DFT results

Calculations on a neutral Ge interstitial in Mg8SiGe3 (Pm-3m) (24-atom cell) with r²SCAN yield a total magnetic moment per cell of 0.002 Bohr magnetons and a maximum local spin moment of 0.000 Bohr magnetons.